Computed values

C14 MoFe₂
functional: DFT-r2SCAN
imaginary part of the interband dielectric function at 3 eV: 20
imaginary part of the interband dielectric function at 5 eV: 9.1

CaAg2PbCl8 (P2/m)
functional: r²SCAN+rVV10
μ_0M_s: 0.019 T
spin polarization ratio at the Fermi level: -32 %

CsAgIrF₆ (C2, #5)
functional: DFT-r2SCAN
ΔE_hull: 26 meV atom⁻¹
atomization energy per atom: 3.71 eV per atom
crystallographic density Dx: 4.77 g/cm3
formation enthalpy with spin-orbit coupling: -1.964 eV per atom

NaClO4·2H2O (P-1)
functional: r²SCAN+rVV10
average volume of sodium atoms by Bader partitioning: 8.1 Å^3
average volume of hydrogen atoms by Bader partitioning: 2.1 Å^3
average volume of chlorine atoms by Bader partitioning: 5.4 Å^3
average volume of oxygen atoms by Bader partitioning: 17.3 Å^3

NaIrCl6 (C2/c)
functional: r²SCAN+rVV10
largest sphere-integrated spin magnetisation: 0.78 μB
energy difference E_non-AM − EAM between the most stable non-altermagnetic and altermagnetic orders: -25 meV per magnetic atom

Ti₂Nb₃Zn₂ (C2/m, #12)
functional: DFT-r2SCAN
DOS(EF): 0.90 per eV per atom

CrTa₂O₅N (Cmmm, #65)
functional: r²SCAN+U
separation of the two highest valence bands in the VBM spin channel: 0.38 eV

Ba₄GaGe₃ (Pmm2, #25)
functional: DFT-r2SCAN
logarithmic derivative of the magnetic moment with respect to volume: -0.42
bulk modulus: 30.1 GPa